First-principles data

Q: What does r2SCAN+rVV10 with HSE06 band edges give for F-43m AlAs(110) on F-43m CdTe(110)?
A: The VBO (AlAs relative to CdTe) is -0.148 eV and the CBO (AlAs relative to CdTe) is 0.541 eV.

Q: What does r2SCAN+rVV10 with HSE06 band edges give for AlN (11-20) (P63mc) on top of Sr2Sn (100) (Pnma)?
A: The VBO (AlN relative to Sr2Sn) is -3.33 eV and the CBO (AlN relative to Sr2Sn) is 1.78 eV.

Q: What does r2SCAN+rVV10 with HSE06 band edges give for CaS (100) (Fm-3m) on top of SiGe (110) (F-43m)?
A: The VBO (CaS relative to SiGe) is -2.38 eV and the CBO (CaS relative to SiGe) is 0.00858 eV.

Task: estimate the r2SCAN+rVV10 with HSE06 band edges result for P3121 AlPO4(0001) on P3121 AlAsO4(0001).
Answer: VBO (AlPO4 relative to AlAsO4) 0.413 eV and CBO (AlPO4 relative to AlAsO4) 2.02 eV

Q: What does r2SCAN+rVV10 with HSE06 band edges give for KF (100) (Fm-3m) on top of CsO (011) (Immm)?
A: The VBO (KF relative to CsO) is -4.83 eV and the CBO (KF relative to CsO) is 0.341 eV.

Task: estimate the r2SCAN+rVV10 with HSE06 band edges result for P-3m1 MgCl2(0001) on Pnma CuSbS2(001), fit 2.
Answer: VBO (MgCl2 relative to CuSbS2) -3.10 eV and CBO (MgCl2 relative to CuSbS2) 2.26 eV

Task: estimate the r2SCAN+rVV10 with HSE06 band edges result for Fm-3m RbI(110) on Immm Sr2PdO3(001).
Answer: VBO (RbI relative to Sr2PdO3) -1.71 eV and CBO (RbI relative to Sr2PdO3) 0.865 eV

Q: What does r2SCAN+rVV10 with HSE06 band edges give for PbTiO3 (210) (P4mm) on top of MoO3 (100) (Pnma)?
A: The VBO (PbTiO3 relative to MoO3) is 2.81 eV and the CBO (PbTiO3 relative to MoO3) is 2.47 eV.